Computed values

With PBEsol, we obtain for Si: the Si(001) surface with 1 Cl, 2 F and 1 H added, structure b7fb4c an energy from the start of -1.59 eV.
With PBEsol, we obtain for MgO: MgO with 1 B and 1 N added, and 2 Mg and 1 O removed, in charge state −2, structure 1ee84b an energy from the start of -0.41 eV.
Calculations on HfO2: polar orthorhombic HfO2 with 3 Si and 1 H added, and 3 Hf removed, in charge state −1, structure bd13cf with r²SCAN yield an energy from the start of -2.24 eV.
With r²SCAN, we obtain for SiC: 4H-SiC with 2 O and 1 H added, structure 5e0fb2 an energy from the start of -2.08 eV.
With PBEsol, we obtain for SiO2: α-quartz with 3 C added, structure 5b93e0 an energy from the start of -1.14 eV.